Calculated properties

Compound	Symmetry	System	Functional	Remark	Result
ordered MgS₀.₅Se₀.₅	P4/mmm	uniaxial strain ∥ [110]: -1.5%	GW (G₀W₀@PBE)	-	theoretical smallest direct gap 3.619 eV
Ge1 S1 Se1	-	atomically thin sheet, uniaxial ΔL/L0 = -1.2% along the in-plane direction orthogonal to a shortest lattice vector	HSE06	-	theoretical smallest direct gap 1.367 eV
cubic SrZrO3	Pm-3m	-	WC	without LO-TO splitting	highest zone-center phonon 584 cm-1
ordered Zr₀.₁₂₅Hf₀.₈₇₅Si	Pmmm	at 4 gigapascals	rSCAN	-	density of states within about 0.4 eV of the Fermi level 0.454 states/eV per atom
LuYAl2O6	Imm2	-	r2SCAN	-	electron effective mass 0.80 m_e
ordered Ta₀.₄Nb₀.₆N	C2/m	at 12 gigapascals	SevenNet-l3i5 (machine-learned potential)	-	volume 10.6 Å³/atom
Cd3MnS4	Amm2	-	PBEsol	-	largest spin moment on one atom 4.175 μB; hole mass (harmonic mean over directions) 0.315 m_e
β-Sn3N4	P63/m	+2% uniaxial strain along [0001]	PBEsol	-	volume 16.7 Å³/atom
Au4Ga7Al	Amm2	-	rSCAN	doubtful: it includes the strain energy of another functional's geometry	formation energy -0.26 eV/atom
H1 O2 Y1	Pnma	-	PBEsol	-	density 4.328 g/cm³; mean distance to the nearest neighbour 1.470 Å; lattice constant a 10.74 Å; lattice constant b 3.500 Å; lattice constant c 4.979 Å; mean distance from the Y site to its 6 nearest neighbours 2.277 Å
Mn5 Pt2 Re1	P4/mmm	(001)-plane biaxial strain: -1.5%	PBE	-	volume 12.9 Å³/atom
C6 Si5 Sn1	P3m1	at 3 gigapascals	PBE	-	hole mass (harmonic mean over directions) 0.570 m_e
L12 LuAl₃	Pm-3m	-	r2SCAN	-	bulk modulus 88 GPa
Hf1 Mo1 O5	Pm	uniaxial strain ∥ [100]: +3%	PBE	-	hole mass (harmonic mean over directions) 2.026 m_e; energy relative to the unstrained cell 3.602 meV/atom; uniaxial stress, positive in tension 2.720 GPa
titanium(IV) oxide	Pnma	(010)-plane biaxial strain: -1%	Buckingham (force field)	doubtful: it relaxed to a cell whose proportions differ from the given one's by over 8%	energy relative to the unstrained cell 0.719 meV/atom; mean in-plane stress, positive in tension -0.780 GPa
Co1 Rh1	Imma	-	MACE-MPA-0 (machine-learned potential)	-	shear modulus (Hill average) 118.9 GPa; Young's modulus (Hill average) 302.7 GPa; highest zone-centre vibration of the computed cell 244.4 cm⁻¹; energy relative to the R-3m order -4.580 meV/atom; Poisson's ratio (Hill average) 0.273; longitudinal speed of sound in a polycrystal 6.052 km/s